DFT results

crystal & space group & system & functional & result & expt. \\
\hline
CaPbC4N4S4 & C2 & - & HSE06 & density 3.038 g/cm³; mean distance to the nearest neighbour 1.505 Å; lattice constant a 10.04 Å; lattice constant b 6.433 Å; lattice constant c 8.120 Å; β of the conventional cell 89.91 ° & - \\
3C-silicon carbide & - & - & PBEsol & theoretical smallest direct gap 4.459 eV & smallest direct gap = 6.0 eV (3C, 298 K) \\
MnBeZn₂O₄ & No. 121 & -2.4% strain along [110], no Poisson relaxation & PBEsol & largest spin moment on one atom 3.986 μB; energy relative to the unstrained cell 4.551 meV/atom; uniaxial stress, positive in tension -5.806 GPa & - \\
wurtzite boron phosphide & No. 186 & - & MS2 & energy relative to the zinc blende structure 14.14 meV/atom & - \\